{"compound": "CuLaBaS3", "space_group": "No. 63", "method": "DFT-r2SCAN", "electronic permittivity": 5.90, "lowest optical vibration [cm⁻¹]": 56, "highest vibration at Γ, with the longitudinal shift [cm⁻¹]": 309, "frequency of Cu with the other atoms held [cm⁻¹]": 117}